First-principles data

At the GGA-PBE level, Nb₂CAs MAX phase shows an electronic DOS in a window of about ±0.2 eV centered on the Fermi energy of 0.355 states/eV per atom.